First-principles data

Within r²SCAN on r²SCAN+rVV10 geometries, a surface W atom (bonded to H and 10 W, and to C of the adsorbate; level with the adsorbate-free surface's top heavy atom; one of 4 alike) beside the adsorbed product of the step AlMe2* → AlMe* + Me* (earlier: AlMe3 monomer dissociates at its bond to Me) on W(110) (clean surface) (θ = 0.88 nm⁻²) (remark: the product may have lower forms) is found to have a net Bader charge of the tungsten atom in the ground state of 0.11 e and a W Bader charge (core-hole state, incl. hole charge) of -0.47 e. A W atom (in Cl2OW; bonded to O and 2 Cl, and to 2 O of the surface) of reacted WOCl4 (split into Cl2OW (on Al and O) and 2 × Cl (on Al)) on clean α-Al2O3(0001) surface (θ = 0.73 nm⁻²) was studied in r²SCAN on r²SCAN+rVV10 geometries (remark: other products may be lower; less sure, as electrons probably drifted into a level that the hole pulls down), where its W Bader charge (core-hole state, incl. hole charge) equals 2.52 e and its screening electrons gained by the adsorbate with the core hole (Bader count, which overstates charge transfer) equals 0.55. an excess W atom in non-crystalline GeSe (charge state +1, averaged over cells) was studied in DFT (r2SCAN) (remark: a learned potential made the glass), where its Bader net charge q_B of W at the initial site of the migration path equals 1.01 e, its total magnetic moment in the initial state of migration equals 1 μ_B, its distance from W to its nearest atom at the start of migration equals 2.49 Å and its initial-state strain energy of the glass matrix for migration equals 2.46 eV. A W atom (bonded to 1 N at 1.93 Å, 1 O at 2.03 Å and 6 W at 2.57 to 3.47 Å; bonded to the added N; in the electrode's outer plane that the polarization points towards) at N on O's site (in the electrode's outer plane that the polarization points towards) in a stack of orthorhombic Hf0.5Zr0.5O2 between W(001) electrodes with 6.0 more O per nm² was studied in DFT (r2SCAN) (remark: one small model of the interface; the stack has a lower, rebuilt form; includes a wider rearrangement of the stack; atoms move off their sites), where its ground-state net Bader charge on the tungsten atom equals 0.83 e.